Calculated properties

DFT (r2SCAN) gives the (110) surface of Y2SbTe [P4/mmm] (18.3 Å film) a surface energy of 0.50 J/m².